Calculated properties

Compound & System & Method & Remark & Surface energy [J/m²] \\
\hline
CsCl-type HfCo(110) surface & 4.5 Å film & PW91 & doubtful: it includes the strain energy of another functional's geometry & 1.77 \\